Calculated properties

formula	system	method	remark	result
polar orthorhombic (Pca21) ZrO₂ with Sr on 3.12% of the cation sites and compensating vacancies on 1.56% of the O sites	(111) thin film, in-plane biaxial strain +1%, one Zr₃₁SrO₆₃ quasirandom supercell, homogeneous ferroelectric switching along the polar/spacer layer-exchange path	r2SCAN	not checked against measurements	energy barrier to polarisation reversal, ΔEb 38.8 meV per formula unit; energy difference between the reversed and initial states at fixed dopant positions 15.8 meV per formula unit; switched charge density along c divided by two (Ps) 44.7 μC/cm2
wurtzite Al0.75Sc0.25N with O on 12.5% of the anion sites and compensating vacancies on 4.17% of the cation sites	stress-free, one quasi-random Al34Sc12N42O6 cell, lowest unconstrained path found for polarization reversal in 48 formula units	HSE06 on r2SCAN+rVV10 geometries	not checked against measurements	energy barrier to polarisation reversal, ΔEb 67.9 meV per formula unit
polar orthorhombic (Pca21) ZrO2 with Y on 6.25% of the cation sites and compensating vacancies on 1.56% of the O sites	(001) film at -3% biaxial strain, one quasi-random Zr30Y2O63 cell, uniform polarization reversal with oxygen crossing the cation planes, through Pbcm	HSE06 on r2SCAN+rVV10 geometries	not checked against measurements	energy barrier to polarisation reversal, ΔEb 127.9 meV per formula unit
Pca2₁ ZrO₂ with Ge on 12.5% of the cation sites, clustered on neighbouring sites	unstressed, Zr₂₈Ge₄O₆₄ simulation cell, polarization switching of 32 f.u. along the lowest unconstrained path identified	HSE06 on r2SCAN+rVV10 geometries	not checked against measurements	energy barrier to polarisation reversal, ΔEb 5.3 meV per formula unit
Ge-alloyed polar Pca2₁ Hf₀.₅Zr₀.₅O₂ with Ge on 9.38% of cation sites	no applied stress, one quasirandom Zr₁₅Hf₁₄Ge₃O₆₄ supercell, single-domain homogeneous reversal, Pbcm-mediated, O crossing from one side of the cation planes to the other	PBEsol	not checked against measurements	energy barrier to polarisation reversal, ΔEb 170.1 meV per formula unit; energy difference between the reversed and initial states at fixed dopant positions -1.1 meV per formula unit; switched charge density along c divided by two (Ps) 81.0 μC/cm2
Sc-doped wurtzite GaN with Sc on 25% of cation sites, filling adjacent (0001) planes one after another	unstressed, Ga₃₆Sc₁₂N₄₈ simulation cell, polarization switching of 48 f.u. along the lowest unconstrained path identified	r2SCAN	not checked against measurements	energy barrier to polarisation reversal, ΔEb 81.5 meV per formula unit
wurtzite GaN with B on 16.7% of the cation sites	(0001) film at +3% biaxial strain, one quasi-random Ga40B8N48 cell, lowest unconstrained path found for polarization reversal in 48 formula units	LDA	not checked against measurements	energy barrier to polarisation reversal, ΔEb 105.2 meV per formula unit
polar orthorhombic (Pca21) Hf0.5Zr0.5O2 with Ce on 25% of the cation sites	stress-free, one quasi-random Hf12Zr12Ce8O64 cell, uniform polarization reversal through the tetragonal structure	r2SCAN	not checked against measurements	energy barrier to polarisation reversal, ΔEb 17.5 meV per formula unit; energy difference between the reversed and initial states at fixed dopant positions -2.6 meV per formula unit; switched charge density along c divided by two (Ps) 38.4 μC/cm2
wurtzite GaN with Gd on 8.33% of the cation sites	stress-free, one quasi-random Ga44Gd4N48 cell, uniform polarization reversal through the layered hexagonal structure	r2SCAN+rVV10	not checked against measurements	energy barrier to polarisation reversal, ΔEb 423.0 meV per formula unit; energy difference between the reversed and initial states at fixed dopant positions 0.5 meV per formula unit
wurtzite AlN alloyed with In at 16.7% of the cation sites	(0001) film, 0% biaxial strain, one Al₄₀In₈N₄₈ SQS, lowest-barrier unconstrained switching path found, 48 f.u.	r2SCAN	not checked against measurements	energy barrier to polarisation reversal, ΔEb 98.8 meV per formula unit
wurtzite Al0.67Sc0.33N with Be on 6.25% of the cation sites and compensating vacancies on 2.08% of the N sites	stress-free, one quasi-random Al29Sc16Be3N47 cell, lowest unconstrained path found for polarization reversal in 48 formula units	r2SCAN	not checked against measurements	energy barrier to polarisation reversal, ΔEb 52.4 meV per formula unit
La,F-codoped polar orthorhombic Hf₀.₅Zr₀.₅O₂ (Pca2₁) with La on 12.5% of cation sites and F on 6.25% of anion sites	no applied stress, one quasirandom Hf₁₄Zr₁₄La₄O₆₀F₄ supercell, single-domain homogeneous reversal, Pbcm-mediated, O crossing from one side of the cation planes to the other	r2SCAN	not checked against measurements	energy barrier to polarisation reversal, ΔEb 157.0 meV per formula unit; energy difference between the reversed and initial states at fixed dopant positions 18.9 meV per formula unit; switched charge density along c divided by two (Ps) 68.5 μC/cm2
Pca2_1 ZrO₂:Sn with 3.12% Sn on the cation sublattice and 3.12% uncompensated O vacancies on the O sublattice	no applied stress, Zr₃₁SnO₆₂ quasirandom supercell (one configuration), homogeneous reversal via polar-spacer layer interchange	r2SCAN+rVV10	not checked against measurements	energy barrier to polarisation reversal, ΔEb 30.7 meV per formula unit; energy difference between the reversed and initial states at fixed dopant positions -0.1 meV per formula unit; switched charge density along c divided by two (Ps) 51.5 μC/cm2
wurtzite AlN alloyed with Lu at 33.3% of the cation sites	(0001) thin film, in-plane biaxial strain -2%, one Al₃₂Lu₁₆N₄₈ quasirandom supercell, homogeneous ferroelectric switching along the path through the planar h-BN-like configuration	HSE06 on r2SCAN+rVV10 geometries	not checked against measurements	energy barrier to polarisation reversal, ΔEb 466.8 meV per formula unit
Ce-alloyed polar Pca2₁ Hf₀.₅Zr₀.₅O₂ with Ce on 6.25% of cation sites	ε = +1% (biaxial), (001) film, Hf₁₅Zr₁₅Ce₂O₆₄ SQS supercell, uniform P reversal, oxygen moving across the cation planes via a Pbcm structure	HSE06 on r2SCAN+rVV10 geometries	not checked against measurements	energy barrier to polarisation reversal, ΔEb 186.5 meV per formula unit
polar orthorhombic (Pca21) HfO₂ with Fe on 6.25% of the cation sites and compensating vacancies on 1.56% of the O sites	zero stress, single Hf₃₀Fe₂O₆₃ SQS, homogeneous polarization switching via the tetragonal phase	r2SCAN+rVV10	not checked against measurements; the tetragonal structure is distorted	energy barrier to polarisation reversal, ΔEb 61.1 meV per formula unit; energy difference between the reversed and initial states at fixed dopant positions 5.7 meV per formula unit; switched charge density along c divided by two (Ps) 50.1 μC/cm2